DFT-HSE06 predicts that a (10-10) slab of rhombohedral Al2Co3Mo3 (space group R32, No. 155) (10.0 Å film) has a density of states within about 0.2 eV of the Fermi level of 0.556 states/eV per atom. DFT-r2SCAN predicts that the (100) surface of Y2IrSi2 (space group P4/mbm) (9.7 Å film) has a work function of 3.30 eV.